- Ba2CuAu in R3m, on the lattice of Ba2CuZn: DFT (LDA) theoretical band gap 0.00 eV
- monoclinic ZnLa2 in C2/c, monoclinic: DFT (PBEsol) (remark: without LO-TO splitting) ω_max(Γ) 142 cm^-1
- trigonal Pd2AuSn2 in P3m1, trigonal, 3 GPa: DFT (PBEsol) near-Fermi-level density of states (DOS, window half-width ≈ 0.2 eV) 0.357 states/eV per atom
- monoclinic BaCdB2O5 in C2, monoclinic: DFT (r2SCAN) (remark: without LO-TO splitting) ω_max(Γ) 1329 cm^-1
- tetragonal BaSn2S3 in I4/mmm, tetragonal: DFT (r2SCAN) electron effective mass 0.17 m_0
- tetragonal Zr2SiAsTe2 in P-4m2, tetragonal, +0.75% isotropic strain within the (001) plane: r2SCAN+D3(BJ) near-Fermi-level density of states (DOS, window half-width ≈ 0.2 eV) 0.226 states/eV per atom, strain-induced change in total energy 1.436 meV/atom, average in-plane stress (tensile positive) 1.326 GPa
- cubic Au3VTe4 in P-43m, cubic: AK13 hole effective mass m_h* harmonically averaged over directions 0.410 m_0
- orthorhombic V5Pd in Cmmm, orthorhombic, -1.5% axial strain in the [001] direction: MS-B86bl V/N 13.4 A^3/atom
- monoclinic BaNbSbO6 in Cm, monoclinic: DFT (r2SCAN) V/N 15.9 A^3/atom
- orthorhombic Pb2Mg2S3Se in Pmm2, orthorhombic: DFT (r2SCAN) lowest zone-center optical phonon frequency (negative if imaginary) -57.97 cm^-1
- monoclinic InBiSe4 in P2/c, monoclinic: DFT (PBEsol) (remark: without LO-TO splitting) ω_max(Γ) 255 cm^-1
- rhombohedral V2PdN in R3m, rhombohedral: OFR2 formation enthalpy -0.83 eV per atom
- cubic ZnSnF6 in Fm-3m, cubic: DFT (PBEsol) Voigt–Reuss–Hill shear modulus 32.52 GPa, Young's modulus (Voigt–Reuss–Hill average) 86.84 GPa, elastic stiffness coefficient c11 188.1 GPa, elastic stiffness coefficient c12 37.79 GPa, elastic stiffness coefficient c44 17.09 GPa
- Pd2Ni4ZnCd5 in I4/mmm, at 1.5 GPa: PET-OMAD-S (machine-learned potential) V/N 14.5 A^3/atom
- CsPbTlCl6 in P312: PET-MAD-S 1.6+D3(BJ) (machine-learned potential) V/N 37.2 A^3/atom
- γ-InSe, 1.5 GPa: rev-vdW-DF2 lowest zone-center optical phonon frequency (negative if imaginary) 39.05 cm^-1
- D019 Ti3Sn: optB88-vdW near-Fermi-level density of states (DOS, window half-width ≈ 0.2 eV) 1.143 states/eV per atom
- orthorhombic Sc2CuRh3Si4 in C222, orthorhombic: PET-OMat-S (machine-learned potential) V/N 15.5 A^3/atom
- monoclinic La4SnGe3 in Cm, monoclinic, -2% isotropic strain within the (010) plane: DFT (PBEsol) V/N 26.6 A^3/atom
- La2Rh4CoNiB2 in I4/mmm: DFT (r2SCAN) lowest zone-center optical phonon frequency (negative if imaginary) 60.41 cm^-1
- Zr5In in Cmmm: r2SCAN+SOC V/N 22.8 A^3/atom
- LiTiRhPb in F-43m, +0.5% uniaxial strain along [001]: DFT (PBEsol) V/N 15.8 A^3/atom
- orthorhombic HfTaNiSi3 in Amm2, orthorhombic: DFT (LDA) theoretical band gap 0.00 eV
- trigonal Pb2SiC in P3m1, trigonal: DFT (PBEsol) (remark: without LO-TO splitting) ω_max(Γ) 774 cm^-1
- rhombohedral Sn4SSeTe2 in R3m, rhombohedral, +2.4% isotropic strain within the (11-20) plane: PET-OMat-S (machine-learned potential) (remark: doubtful: the cells may differ in a second way, such as a distortion that only some of them made, so their differences needn't come from the stated change; without LO-TO splitting) ω_max(Γ) 188 cm^-1
- cubic TiCo4Pt in F-43m, cubic: DFT (PBEsol) formation enthalpy -0.28 eV per atom
- AgCu2PS4 in Pmn21, -1.6% biaxial strain in the (001) plane: DFT (PBEsol) strain-induced change in total energy 4.173 meV/atom, average in-plane stress (tensile positive) -2.334 GPa
- cubic RbBH4 in F-43m, cubic, constrained to the CsBH4 lattice: TASK theoretical lowest direct band-gap energy E_dir 8.898 eV
- CdAlAsS in R3m, on the lattice of CdGaAsS: WC (remark: without LO-TO splitting) ω_max(Γ) 403 cm^-1
- orthorhombic In4GaAs5 in Imm2, orthorhombic, -1% axial strain in the [100] direction: DFT (r2SCAN) (remark: doubtful: the gap is so narrow that the bands may be crossed or inverted) theoretical lowest direct band-gap energy E_dir 0.120 eV [expt.: Ga0.2In0.8As (alloy, F-43m): band gap = 0.51 eV (film, 300 K, direct, epitaxial single crystal on (100) GaAs, n = 1e17 to 1e18 cm-3, electroreflectance)]
- orthorhombic InGa2NAs2 in Imm2, orthorhombic, shear strain of +3.38% between the [100] and [001] directions: PET-OMAD-S (machine-learned potential) strain-induced change in total energy 3.240 meV/atom, shear component of the stress tensor 1.576 GPa
- Mg5HgO6 in Amm2: BLYP+D3(BJ) V/N 12.3 A^3/atom